Simulation summary

- single Sb adatom on bare CoSi2(111), ending in a Si-Co-Si trilayer: transition-state theory on RPBE with r²SCAN+rVV10's prefactor (remark: the same calculation in r2SCAN+rVV10 missed its lab check on barriers) rate per path of hopping in the easiest direction (25 °C) 34 s⁻¹, rate per path of hopping in the easiest direction (100 °C) 5000 s⁻¹, rate per path of hopping in the easiest direction (250 °C) 1.5e+06 s⁻¹, rate per path of hopping in the easiest direction (400 °C) 3.4e+07 s⁻¹
- reaction Al(CH3CH(CH2)CH3)3Br* + ZrBr3* → Al(CH3CH(CH2)CH3)2Br* + Zr(CH3CH(CH2)CH3)Br3* on Al-terminated D023-ZrAl3(110): harmonic transition-state theory on r²SCAN+rVV10//rev-vdW-DF2 (remark: the same calculation in rev-vdW-DF2 missed its lab check on barriers) log10 of the forward rate constant in s⁻¹ (200 °C, per site at unit coverages) 4.8, log10 of the forward rate constant in s⁻¹ (300 °C, per site at unit coverages) 6.1, log10 of the forward rate constant in s⁻¹ (400 °C, per site at unit coverages) 7.0, log10 of the backward rate constant in s⁻¹ (300 °C, per site at unit coverages) -2.3
- NbAl3 (space group I4/mmm), interstitial N, most stable site, N next to 5 Al and 1 Nb: r2SCAN meta-GGA Bader charge of N -2.67 e, Bader volume of N 14.0 Å³
- a 4-atom Mg cluster on α-cristobalite SiO2(101) with 2.4 OSiMe3 and 2.4 OH per nm², lowest form found, unreacted with the surface: DFT (PBEsol) (remark: the same calculation in r2SCAN+rVV10 missed its lab check; includes a change of depth between the clusters; a cluster changed between flat and heaped in this method; the flat form isn't level) energy to split into adsorbed clusters of 2 and 2 atoms 1.28 eV
- aluminum nitride (AlN), defect pair of an Al vacancy defect and S replacing N (Vac_Al–S_N), total magnetic moment 1 μB for q = -1 and 0 μB for q = -2: r2SCAN meta-GGA mass-weighted displacement ΔQ between the charge states (-1/-2) 1.18 amu^½ Å, largest displacement of an atom between the charge states (-1/-2) 0.11 Å
- subsurface interstitial B under the Si-terminated ZrSi2(021) surface, axes c < a < b, 1.6 B atoms/nm², most stable site up to 2.58 Å deep: rev-vdW-DF2 (remark: metastable, as a structure with a displaced host atom lies lower) height of B above the clean surface's top atoms -2.51 Å, distance from B to the nearest Si 2.07 Å, Bader charge of B -1.29 e
- anatase TiO2 (space group I41/amd), Bi on Ti's site, charge -1, atom: O with 2 Ti at 1.91 to 1.95 Å and 1 Bi at 2.30 Å, 2.3 Å from the defect: HSE06 ΔSCF on r²SCAN geometries (remark: such values missed their lab check) core-level O 1s binding-energy shift (relative to the perfect crystal) -0.50 eV
- the aqueous cleavage of the Ta-N bond of TaO(OH)2-NHTaO(OH)2 (a cluster model of the oxidised surface of a nitride of Ta) by F⁻, 3 further explicit waters, etchant at 1 mol/L, a path on which the metal first binds the new group: ωB97M-V/SMD//B3LYP-D4 (remark: this method missed its lab check; includes the metal's uptake of water; the metal may hold too few waters; forms with a further bridge, which can be much lower, were left out) Gibbs energy of the reactant complex relative to the separated reactants (25 °C) -91.1 kJ/mol, Gibbs energy of the first transition state relative to the separated reactants (Ta-F forms, 25 °C) -83.3 kJ/mol, Gibbs energy of the intermediate relative to the separated reactants (with the bond whole and a new group other than water on the metal, 25 °C) -152.6 kJ/mol, Gibbs energy of the second transition state relative to the separated reactants (Ta-N breaks, 25 °C) -111.8 kJ/mol, Gibbs energy of the product complex relative to the separated reactants (25 °C) -185.9 kJ/mol
- oxidation by aqueous H2SO5 of the Si-Si bond at a (100)-like Si(OH)2-Si edge site of the H-terminated Si10 cage model of silicon, 1 mol dm⁻³ preassociated etchant, 3 further water molecules treated explicitly, oxidation in more than one elementary step: ωB97M-V/SMD//B3LYP-D4 (remark: this method missed its lab check; the change with temperature is unreliable) Gibbs energy barrier at 80 °C (largest rise from the reactants or any minimum reached first) 92.3 kJ/mol, log10 of the Eyring rate per bond in s⁻¹ (80 °C, 1 mol/L of preassociated etchant) -0.8, Gibbs energy barrier at 130 °C (largest rise from the reactants or any minimum reached first) 103.4 kJ/mol, log10 of the Eyring rate per bond in s⁻¹ (130 °C, 1 mol/L of preassociated etchant) -0.5
- amorphous-phase TiSi2O6, one Xe atom, lowest-energy interstitial site of one cell, centre 2.59 Å from the nearest pristine host atom, shortest contact with the host Xe···O 2.99 Å: r²SCAN on r²SCAN+rVV10 geometries (remark: not checked against measurements; a learned potential made the glass; bonds of the glass change; counted from a lower form of the glass) solution energy (from the free gas, negative if bound) 0.91 eV
- the sublimation Os2(C5H4Me)2(CO)4(s) → Os2(C5H4Me)2(CO)4(g), molecular crystal, space group P21/c, 2 formula units per primitive cell, hypothetical packing copied from the Ru analogue: r²SCAN+rVV10//rev-vdW-DF2 (remark: the same calculation in rev-vdW-DF2 missed its lab check on differences between like compounds) static sublimation energy (no vibrations) 152.6 kJ/mol, sublimation enthalpy at 298 K 147.6 kJ/mol
- 4H-SiC (P63mc) with Ti on 6.25% of the C sites (3.0×10²¹ cm⁻³), periodic array of neutral dopants, site beside 4 Si (quasi-cubic), at the undoped r2SCAN lattice, site symmetry m: r2SCAN meta-GGA (remark: not checked against measurements; the structure may be peculiar to so small a cell) lattice strain along c if the cell were freed 2.451 %, lattice strain perpendicular to c if the cell were freed 0.830 %, linear lattice strain per dopant density 4.53 Å³, computed change in the band gap from the dopants' lattice strain alone -0.080 eV
- gaseous SnCl3(hfac), name: trichloro(hexafluoroacetylacetonato)tin: binary-encounter-Bethe (BEB) theory on Hartree-Fock orbitals with an ωB97M-V threshold (remark: this method missed its lab check) peak total electron-impact ionization cross section 25.3 Å²
- amorphous In-Ga oxide (In:Ga = 1:5), O atom (bonded to 3 Ga; 2.46 Å from the defect) at interstitial H (charge -1; as a hydroxyl; nearest metals Ga at 2.4 Å, Ga at 2.5 Å, Ga at 2.5 Å, Ga at 2.7 Å and Ga at 2.8 Å): LAK on r²SCAN geometries (remark: such values missed their lab check; a learned potential made the glass; metals trap two of the electrons, and in HSE06 such forms are almost never as stable as charge +1) quadrupole coupling C_Q of ¹⁷O 3.71 MHz
- 3C-SiC (space group F-43m), Gd on C's site, charge +3, Gd relaxed off the site: r²SCAN + T-matrix (remark: not checked against measurements; the defect's scattering is probably a little low; a charged defect's resonance can depend on the cell's size) lowest resonant phonon-scattering frequency (sharp or broad, from the scattering phase shifts) 2.5 THz
- bare CuO(111) surface, top Cu atom (originally bonded to 3 O) carrying 2 Me2amd (the surface has 2 H on its O atoms; Me2amd = N,N'-dimethylacetamidinate), surface area of 1.39 nm² per cell: r²SCAN+rVV10 (remark: a state may be metastable; crowded by its periodic images; r2SCAN+rVV10 distorts this crystal's cell) Bader charge of the Cu atom 0.99 e, total Bader charge of the ligands -0.88 e, outward displacement of the Cu atom 1.06 Å, length of the Cu atom's shortest bond to the surface 1.90 Å, number of the Cu atom's remaining bonds to the surface 1
- amorphous In-Ga-Zn oxide (In:Ga:Zn = 10:1:1), In atom (bonded to 5 O; 2.57 Å from the defect) at interstitial H (charge +1; as a hydroxyl; nearest metals In at 2.5 Å, In at 2.6 Å, In at 2.6 Å, In at 2.8 Å and In at 3.1 Å): r2SCAN meta-GGA (remark: not checked against measurements; a learned potential made the glass; includes a lasting rearrangement of the glass; without the cell's charged background, about 0.2 eV higher per unit of positive charge; with the core hole its sign may differ) initial-state In 1s binding-energy shift (relative to its element's mean in the defect-free film) 0.22 eV, initial-state In 1s binding-energy shift (relative to the same atom without the defect) 0.03 eV
- reaction of Ga(C2H5)2I with HI to form Ga(C2H5)I2 and C2H6 in the gas phase: transition-state theory with Eckart tunneling on r²SCAN-D4//ωB97X-D3(BJ) (remark: the same calculation in ωB97M-V missed its lab check on rates) log10 of the rate constant in cm³ molecule⁻¹ s⁻¹ (100 °C, high-pressure limit) -15.2, log10 of the rate constant in cm³ molecule⁻¹ s⁻¹ (200 °C, high-pressure limit) -14.8, log10 of the rate constant in cm³ molecule⁻¹ s⁻¹ (300 °C, high-pressure limit) -14.6, log10 of the rate constant in cm³ molecule⁻¹ s⁻¹ (400 °C, high-pressure limit) -14.4
- non-crystalline In–Ga–Zn oxide with [In]:[Ga]:[Zn] = 2:1:2, O atom (bonded to 3 In; to 3 In and 1 Zn without the defect; 3.31 Å from the defect) at interstitial H (charge -1; as H on metal; nearest metals Zn at 1.6 Å, In at 2.1 Å, In at 2.6 Å, In at 3.0 Å and In at 3.4 Å): r2SCAN meta-GGA (remark: not checked against measurements; a learned potential made the glass; usually not the lowest form at this charge; without the cell's charged background, about 0.2 eV higher per unit of positive charge; with the core hole its sign may differ) initial-state O 1s binding-energy shift (relative to its element's mean in the defect-free film) -0.28 eV, initial-state O 1s binding-energy shift (relative to the same atom without the defect) -0.03 eV
- ordered Mg0.125Zn0.875Se (space group F-43m), Nb replacing Mg (Nb_Mg), ordered alloy: r²SCAN with HSE06 band edges zero phonon line (electron capture at charge +2) 1.85 eV, relaxation energy (electron capture at charge +2) 0.26 eV, mean phonon energy (electron capture at charge +2) 25 meV, lower bound on the Huang Rhys factor (electron capture at charge +2) 10.5, classical barrier to nonradiative capture (electron capture at charge +2) 2.38 eV, emission width at 300 K (electron capture at charge +2) 0.29 eV
- Zn(C2H5)2 adsorbed on Cl-precovered Ir(111) with 6.8 Cl atoms per nm², in-plane cell area 1.03 nm²: RPBE//rev-vdW-DF2 (remark: the same calculation in rev-vdW-DF2 missed its lab check on clean surfaces; an adsorbed state may be short-lived; it may split as it lands) adsorption energy (negative if bound) 0.42 eV, change in adsorption energy from the clean surface (positive if weaker) 0.46 eV
- amorphous ternary oxide containing indium and gallium in a mole ratio of 1 to 2, In atom (bonded to 6 O at 2.10 to 2.36 Å), quenched, defect-free, sample ID 7: LAK on r²SCAN geometries (remark: such values missed their lab check, which had only other elements; a learned potential made the glass) quadrupole coupling C_Q of ¹¹⁵In 248 MHz
- cubic yttria (space group Ia-3), Y vacancy defect (Vac_Y), at the Y site with 6 O neighbors (average distance 2.28 Å), spin moment 0 μB in the -1 charge state and 1 μB in the -2 charge state, with the -1 charge state in a metastable structure: HISS (remark: one charge is never the lowest (negative U); a lower electronic state was found; one charge would lose its carrier to a band; such values missed their lab check) emission width at 0 K (electron capture at charge -1) 0.64 eV
- short-circuited Cr/PbZr0.5Ti0.5O3/Cr heterostructure (tetragonal P4mm film, all layers (001)-oriented), 16 cation planes thick, ending in (Zr,Ti)O2 below and PbO above, ordered alloy, bcc Cr strained to fit the film, abrupt single-domain model: RPBE on r²SCAN+rVV10 geometries (remark: not checked against measurements; sensitive to spin; a band edge may be pinned at the Fermi level; carriers spilled into the film in r2SCAN+rVV10, so barriers and fields reflect a pinned band edge, not the interface; electrons in the film probably pin an interface's barrier; such voltages were far off in lab checks, mostly with the wrong sign) built-in voltage (top electron barrier minus bottom, at zero displacement field) 0.04 V
- additional C atom in a-Ru37Ta37N26, not ZPE-corrected, mean across cells: RPBE on rescaled r²SCAN geometries (remark: not checked against measurements; an unconverged hop may be higher; a cell of the glass isn't fully settled; the settled glass's own saddles weren't calculated, which makes the barrier unsure; for H in metallic glasses such barriers are mostly above the measured ones; a learned potential made the glass) activation energy of permeation (per atom, from diamond) 1.56 eV, activation energy of diffusion 1.92 eV
- reduced-density amorphous InGaZnO4 (ρ = 4.75 g cm⁻³), In atom (bonded to 4 O and 1 H; to 5 O without the defect; 1.89 Å from the defect) at two interstitial H from a split H2 (charge 0; as one H on metal and a hydroxyl; the metals nearest to either H are Zn at 1.9 Å, In at 1.9 Å, Ga at 2.4 Å, In at 2.5 Å and Zn at 3.2 Å): LAK on r²SCAN geometries (remark: such values missed their lab check, which had only other elements; a learned potential made the glass) quadrupole coupling C_Q of ¹¹⁵In 48 MHz
- amorphous Ga-Zn oxide (Ga:Zn = 5:1), Ga atom (bonded to 4 O; 3.22 Å from the defect) at an O vacancy with one H 2.1 Å away (charge -1; as H on metal; the missing O was bonded to 3 Ga; the metals nearest to the vacant site are Ga at 1.5 Å, Ga at 1.6 Å, Ga at 2.1 Å, Ga at 3.2 Å and Zn at 3.3 Å): LAK on r²SCAN geometries (remark: such values missed their lab check; a learned potential made the glass; metals trap two of the electrons; the sign means little, as η is near 1) quadrupole coupling C_Q of ⁷¹Ga 15.9 MHz
- bare Co(0001), ordered monolayer of the thiol C11H25NS (R-SH → RS* + ½ H2, R = 11-aminoundecyl), 5.44 molecules per nm², 2 per cell: optB88-vdW on rev-vdW-DF2 geometries (remark: not checked against measurements; noisy by about 0.05 eV) work function of the uncoated surface 5.24 eV
- the gas-phase protolysis Ti(CH3)2Cp2 + CH3OH → Ti(CH3O)(CH3)2Cp + CpH: ωB97M-V//ωB97X-D3(BJ) Eckart tunneling factor at the highest transition state (100 °C) 3, Eckart tunneling factor at the highest transition state (200 °C) 1.9, Eckart tunneling factor at the highest transition state (300 °C) 1.5, Eckart tunneling factor at the highest transition state (400 °C) 1.4
- SiH2Cl2* dissociating to SiH2Cl* + Cl* on Ni/Si-terminated NiSi(111) at 0.6 iPr-dad/nm², 1.54 nm² cell, iPr-dad: 1,4-diisopropyl-1,4-diazabutadiene: harmonic transition-state theory on RPBE//rev-vdW-DF2 (remark: the path may rise further; only an estimate, as no saddle converged) log10 of the backward rate constant in s⁻¹ (300 °C, per site at unit coverages) -1.4, log10 of the reaction probability per collision from the gas (300 °C, if the layer doesn't block it) -8.3
- bare (100)-oriented silicon surface with asymmetric dimers in a primitive (2×2) pattern, Cl atom (bonded to Si of the surface) of reacted MoO2Cl2 (split into ClMoO2 (on Si) and Cl (on Si)), areal coverage of 0.85 per square nanometer: PBEsol ΔSCF on r²SCAN+rVV10 geometries (remark: its lab check passed, but had no case like this; other products may be lower) core-level Cl 2p3/2 binding energy (from the vacuum level of the adsorbate-free surface, calibrated to one measured line) 204.02 eV
- gaseous RuMeCl2, name: dichloro(methyl)ruthenium: binary-encounter-Bethe (BEB) theory on G0W0 levels//ωB97X-D3(BJ) (remark: not checked against measurements) peak total electron-impact ionization cross section 15.9 Å², electron energy at the peak of the ionization cross section 71 eV